Calculated properties

SiF3CH3 adsorbed at the Si-terminated (011) face of MnP-structured RhSi, with axes b < a < c by optB88-vdW//rev-vdW-DF2 (remark: the same calculation in rev-vdW-DF2 missed its lab check on binding energies) → ΔG_ads (harmonic approximation, 200 °C, 10 Pa) 0.72 eV, ΔG_ads (harmonic approximation, 300 °C, 10 Pa) 0.94 eV, ΔG_ads (harmonic approximation, 400 °C, 10 Pa) 1.16 eV
hydroxylated m-HfO2(-111) slab with 2.3 singly coordinated and 2.3 bridge-bonded OH groups per nm² of surface, surface O atom (bonded to Hf, and to Hf of the adsorbate; accepting an H bond from O; level with the adsorbate-free surface's top heavy atom) beside the adsorbed product of the step O-H* + Hf(OMe)4 → O-Hf(OMe)3* + MeOH, areal coverage of 0.76 per square nanometer by r2SCAN+rVV10 (remark: the product may have lower forms) → oxygen–hafnium bond length 2.05 angstrom, r(O_surf–Hf_ads) 1.92 angstrom, d(H···A) of the H-bond accepted from O 1.98 angstrom
Ru(PF3)5* dissociation into Ru(PF3)4* and PF3* on O-precovered Ru(0001) (7.5 O/nm²), surface cell area 1.59 nm² by harmonic transition-state theory on RPBE//rev-vdW-DF2 (remark: an adsorbed state may be short-lived) → log₁₀(k_−1/s⁻¹), reverse step, per site with θ = 1 for each reacting adsorbate, T = 300 °C 3.1
dissociative electron ionisation of an isolated W(CO)4(PF3) molecule into W(CO)4⁺, neutral PF3 and 2 outgoing electrons by B2GP-PLYP-D3(BJ)//ωB97X-D3(BJ) (remark: not checked against measurements) → thermochemical threshold at 0 K 10.24 eV